Simulation summary

* MgLaCuZn [F-43m]: HISS electronic density of states near the Fermi level (within about 0.2 eV) 0.382 states/eV per atom, average electron speed at the Fermi level 5.072 10⁵ m/s
* Ti2Pt3 [Cmcm], (010) slab, 9.5 Å film: HSE electronic density of states near the Fermi level (within about 0.2 eV) 0.532 states/eV per atom
* ZrNiAuAl [P-3m1], (10-10) slab, 11.0 Å film: r2SCAN+SOC electronic density of states near the Fermi level (within about 0.2 eV) 0.594 states/eV per atom
* YPd2Si [P63/mmc]: BLYP electronic density of states near the Fermi level (within about 0.2 eV) 0.499 states/eV per atom
* MgMnRhPt [F-43m], (110) slab, 8.6 Å film: GGA-PBEsol electronic density of states near the Fermi level (within about 0.2 eV) 0.731 states/eV per atom, spin polarisation of the electronic states near the Fermi level 34.62 %, largest atomic spin magnetic moment 3.828 Bohr magnetons
* Pd2Sn3 [P63/mmc], (0001) slab, 6.5 Å film: HSE electronic density of states near the Fermi level (within about 0.2 eV) 0.431 states/eV per atom
* In3Se2 [Fdd2]: HSE electronic density of states near the Fermi level (within about 0.2 eV) 0.148 states/eV per atom
* MgGdAg [P-62m], (10-10) slab, 6.6 Å film: HSE (remark: not the ground state; doubtful: the cell's symmetry or starting geometry may have kept it from a lower structure) electronic density of states near the Fermi level (within about 0.2 eV) 0.605 states/eV per atom, spin polarisation of the electronic states near the Fermi level 11.08 %
* MnFeAs [P-62m], (10-10) surface, 10.7 Å film: r²SCAN electronic density of states near the Fermi level (within about 0.2 eV) 0.404 states/eV per atom, spin polarisation of the electronic states near the Fermi level 18.86 %, largest atomic spin magnetic moment 3.756 Bohr magnetons
* MnIr2Ni6 [P-1]: GGA-PBEsol (remark: not the ground state) electronic density of states near the Fermi level (within about 0.2 eV) 1.569 states/eV per atom, spin polarisation of the electronic states near the Fermi level 9.17 %, VRH shear modulus G 113.0 GPa, Hill-averaged Young's modulus 294.1 GPa, largest atomic spin magnetic moment 2.596 Bohr magnetons, Poisson's ratio ν_H in the Hill approximation 0.301
* Au6Ag2Ge [Cmmm], (010) surface, 14.1 Å film: LDA electronic density of states near the Fermi level (within about 0.2 eV) 0.354 states/eV per atom
* Pt2GaSi [P21/m], (001) slab, 12.5 Å film: HSE electronic density of states near the Fermi level (within about 0.2 eV) 0.237 states/eV per atom
* AgCd2GaO4 [I-42m]: r2SCAN+D3(BJ) electronic density of states near the Fermi level (within about 0.2 eV) 0.169 states/eV per atom
* Sc2HfPd3Ge3 [Amm2], (010) slab, 17.4 Å film: r2SCAN+D3(BJ) electronic density of states near the Fermi level (within about 0.2 eV) 0.526 states/eV per atom
* Zr2SSe2Te [Cm]: rVV10 electronic density of states near the Fermi level (within about 0.2 eV) 0.106 states/eV per atom
* CrIr2Pd [R-3m]: GGA-PBEsol electronic density of states near the Fermi level (within about 0.2 eV) 0.869 states/eV per atom, average electron speed at the Fermi level 4.824 10⁵ m/s